GeSnV2 (Pmmm), at 12 GPa | r2SCAN | calculated energy gap 0.0 eV
N7Sc4Y3 (Cm) | PET-OMAD-S (machine-learned potential) | volume 13 Å^3/atom
BaBrF (P4/nmm), in the unit cell of SrFBr | GLLB-SC | calculated lowest direct bandgap 7.256 eV
trirutile F6Li2Ti, (001) plane strained biaxially by -4.5% | PBEsol | average of the two in-plane principal stresses (tension taken as positive) -6.354 GPa
CrN2Nb (Pmm2) | PBEsol | volume 9 Å^3/atom
wurtzite GaP (P63mc), -1.6% uniaxial strain along [0001] | PBEsol (remark: doubtful) | static dielectric constant 12 [expt.: unstrained GaP (zincblende, F-43m): static permittivity = 11.1 (300 K)]
Hf4Zr2NbN7 (C2/m) | PBE | a 14.02 Å | length of lattice vector b 3.208 Å | lattice constant c 7.843 Å | crystal density 11.03 g/cm3 | mean nearest-neighbour distance 2.233 Å | conventional unit cell angle β 111.8 °
Ge3N8Si3 (C2), uniaxial strain ∥ [100]: +3.6% | PBE | distance from Ge to its farthest first-shell neighbor 1.890 Å | mean lateral strain ε_lat -0.831 %
layered hexagonal AlN (P63/mmc), at 10 GPa | GLLB-SC | calculated energy gap 5.8 eV [expt.: AlN (wurtzite, P63mc) at ambient pressure: band gap = 6.0 eV (300 K)]
Hf2O6PbSr (Pmm2) | SevenNet-l3i5+D3(BJ) (machine-learned potential) | formation energy per atom -3.0 eV/atom
Bi2SiZn (R3m) | PBE | N(E) within ~0.2 eV of EF 0.265 states/eV per atom | mean Fermi velocity ⟨vF⟩ 4.931 10⁵ m/s
antiperovskite AlCFe3 | PBEsol | volume 10 Å^3/atom
GaZn (P4/mmm) | r2SCAN (remark: without LO-TO splitting) | highest-frequency Γ mode without LO–TO splitting 120 cm^-1
AlPSe4 (I222) | r²SCAN+D3(BJ) | volume 28 Å^3/atom
Ba2GdInSe5 (Cmc21) | PBE+U | magnetic moment 0.8 μ_B/atom
Al2LaLuO6 (P4/mmm), at 3 GPa | PBE | dilatation ΔV/V -1.459 %